Compound  Symmetry  System  Theory  Remark  Result  observed
MgAg4Sn  F-43m  -  HSE  -  D(E) averaged from about 0.2 eV below to about 0.2 eV above EF 0.152 states/eV per atom; G_VRH 33.48 GPa; Young's modulus (Voigt–Reuss–Hill average) 87.14 GPa; elastic stiffness constant C11 105.3 GPa; elastic stiffness constant C12 57.14 GPa; elastic stiffness constant C44 41.73 GPa  -
Hf6PtAl2  P-62m  -1% biaxial strain in the (11-20) plane  HSE  -  D(E) averaged from about 0.2 eV below to about 0.2 eV above EF 0.557 states/eV per atom; energy relative to the unstrained structure 2.899 meV per atom; mean in-plane normal stress in the tension-positive convention -2.366 GPa  -
PtIn2  Fm-3m  -2.4% biaxial strain in the (111) plane  LDA  -  D(E) averaged from about 0.2 eV below to about 0.2 eV above EF 0.366 states/eV per atom; ⟨vF⟩ 11.54 10⁵ m/s; energy relative to the unstrained structure 11.14 meV per atom; mean in-plane normal stress in the tension-positive convention -3.599 GPa  -
VS2  R-3m  +1.6% biaxial strain in the (0001) plane, other dimensions held  LDA  -  D(E) averaged from about 0.2 eV below to about 0.2 eV above EF 0.803 states/eV per atom; ⟨vF⟩ 2.727 10⁵ m/s; largest single-site spin moment (m_max) 0.000 μ_B  -
PdF3  R-3c  -  HSE  doubtful: it relaxed to a cell whose proportions differ from the given one's by over 8%  D(E) averaged from about 0.2 eV below to about 0.2 eV above EF 0.311 states/eV per atom  -
CrB-type NiB  -  -  SCAN  -  D(E) averaged from about 0.2 eV below to about 0.2 eV above EF 0.272 states/eV per atom; ⟨vF⟩ 4.822 10⁵ m/s  -
Ti4ZrN4  I4/m  -1.5% biaxial strain in the (001) plane  GGA-PBEsol  -  D(E) averaged from about 0.2 eV below to about 0.2 eV above EF 0.473 states/eV per atom; energy relative to the unstrained structure 8.362 meV per atom; mean in-plane normal stress in the tension-positive convention -8.451 GPa  -
W5Mo4  I4/mmm  -  LDA  -  D(E) averaged from about 0.2 eV below to about 0.2 eV above EF 0.527 states/eV per atom  -
CaAl3Au4  P4/mmm  on the lattice of CaMg3Au4  r2SCAN+D3(BJ)+SOC  -  D(E) averaged from about 0.2 eV below to about 0.2 eV above EF 0.327 states/eV per atom  -
3R-TaSe2  -  -  r2SCAN+D3(BJ)  -  D(E) averaged from about 0.2 eV below to about 0.2 eV above EF 0.764 states/eV per atom; ⟨vF⟩ 2.741 10⁵ m/s  -
Sc3Pt2Al  Immm  -3% biaxial strain in the (001) plane  HSE  -  D(E) averaged from about 0.2 eV below to about 0.2 eV above EF 0.436 states/eV per atom; energy relative to the unstrained structure 20.08 meV per atom; mean in-plane normal stress in the tension-positive convention -5.926 GPa  -
Pt2CuB  P-3m1  -  HSE12s  doubtful: it relaxed to a cell whose proportions differ from the given one's by over 8%  D(E) averaged from about 0.2 eV below to about 0.2 eV above EF 0.160 states/eV per atom; ⟨vF⟩ 8.182 10⁵ m/s  -
TiCoAg  I4mm  -  GGA-PBEsol  -  D(E) averaged from about 0.2 eV below to about 0.2 eV above EF 0.642 states/eV per atom; ⟨vF⟩ 2.535 10⁵ m/s; G_VRH 38.54 GPa; Young's modulus (Voigt–Reuss–Hill average) 106.8 GPa; elastic stiffness constant C11 187.1 GPa; elastic stiffness constant C12 176.2 GPa  -
hcp Fe  P63/mmc  -  r2SCAN+rVV10  -  D(E) averaged from about 0.2 eV below to about 0.2 eV above EF 1.158 states/eV per atom; ⟨vF⟩ 3.833 10⁵ m/s  -
RuPd5GeSi2  Amm2  -  HSE  -  D(E) averaged from about 0.2 eV below to about 0.2 eV above EF 0.352 states/eV per atom  -
Zr2GaC  R-3m  -  GGA-PBEsol  -  D(E) averaged from about 0.2 eV below to about 0.2 eV above EF 0.346 states/eV per atom; ⟨vF⟩ 5.055 10⁵ m/s; G_VRH 82.80 GPa; Young's modulus (Voigt–Reuss–Hill average) 206.3 GPa; direction-averaged Drude plasma frequency 4.084 eV; basal-plane Drude plasma energy ħω_p 4.634 eV  -
Co2Ge2STe3  R3m  -  optB88-vdW  -  D(E) averaged from about 0.2 eV below to about 0.2 eV above EF 0.575 states/eV per atom  -
Au4Ag2ZnCd  I4/mmm  +3% uniaxial strain along [110]  SCAN+rVV10  -  D(E) averaged from about 0.2 eV below to about 0.2 eV above EF 0.280 states/eV per atom  -
TiAgAl6  P4/mmm  -  rSCAN  -  D(E) averaged from about 0.2 eV below to about 0.2 eV above EF 0.548 states/eV per atom  -
D019 Mn3Ge  -  -2.25% uniaxial strain along [0001], other dimensions held  BLYP  -  D(E) averaged from about 0.2 eV below to about 0.2 eV above EF 1.325 states/eV per atom; spin polarisation near the Fermi level -21.60 %; largest single-site spin moment (m_max) 1.964 μ_B  unstrained Mn3Ge (D0_19, P63/mmc): ordered moment = 2.4 μB (for Mn, 77 K, composition Mn3.4Ge)
Mo2PtCu  Pmm2  -  r²SCAN  -  D(E) averaged from about 0.2 eV below to about 0.2 eV above EF 0.547 states/eV per atom; ⟨vF⟩ 4.093 10⁵ m/s  -
KAlO3  P4mm  -  r2SCAN-L  -  D(E) averaged from about 0.2 eV below to about 0.2 eV above EF 1.545 states/eV per atom  -
In5N4P  R3m  at 10 GPa  GGA-PBEsol  -  D(E) averaged from about 0.2 eV below to about 0.2 eV above EF 0.060 states/eV per atom  -
LaN2  I4/mmm  -  r²SCAN  -  D(E) averaged from about 0.2 eV below to about 0.2 eV above EF 0.628 states/eV per atom; ⟨vF⟩ 4.707 10⁵ m/s; direction-averaged Drude plasma frequency 5.540 eV; basal-plane Drude plasma energy ħω_p 4.666 eV; intraband plasma frequency ωp (E ∥ c) 6.966 eV; directionally averaged resistivity–mean free path product 9.167 10⁻¹⁶ Ω m²  -
Ti2TaNb3  P3m1  -  optB88-vdW  -  D(E) averaged from about 0.2 eV below to about 0.2 eV above EF 1.474 states/eV per atom  -
SrMgAu2Ge2  P-3m1  -  r²SCAN  -  D(E) averaged from about 0.2 eV below to about 0.2 eV above EF 0.347 states/eV per atom; direction-averaged Drude plasma frequency 4.583 eV; basal-plane Drude plasma energy ħω_p 4.782 eV; intraband plasma frequency ωp (E ∥ c) 4.156 eV; directionally averaged resistivity–mean free path product 16.95 10⁻¹⁶ Ω m²; (ρλ)_ab 16.09 10⁻¹⁶ Ω m²  -
Mo3Co2Ni  P-6m2  -  GGA-PBEsol  -  D(E) averaged from about 0.2 eV below to about 0.2 eV above EF 1.036 states/eV per atom; spin polarisation near the Fermi level -8.41 %; largest single-site spin moment (m_max) 0.444 μ_B  -
beta-MnB  -  +2% biaxial strain in the (100) plane, other dimensions held  TM  -  D(E) averaged from about 0.2 eV below to about 0.2 eV above EF 0.358 states/eV per atom; spin polarisation near the Fermi level 20.44 %; largest single-site spin moment (m_max) 2.085 μ_B  -
TiW  I4/mmm  -  LDA  -  D(E) averaged from about 0.2 eV below to about 0.2 eV above EF 1.423 states/eV per atom  -
C15 ZrCo2  Fd-3m  +1.6% uniaxial strain along [001]  TM  -  D(E) averaged from about 0.2 eV below to about 0.2 eV above EF 1.272 states/eV per atom; energy relative to the unstrained structure 2.316 meV per atom; applied uniaxial stress (σ > 0 for tension) 3.449 GPa  -
CaRh3GaGe  P-6m2  -  MS-PBEl  doubtful  D(E) averaged from about 0.2 eV below to about 0.2 eV above EF 0.552 states/eV per atom  -
YAuNi  Imma  on the lattice of YPtNi  LDA (VWN)  -  D(E) averaged from about 0.2 eV below to about 0.2 eV above EF 0.616 states/eV per atom  -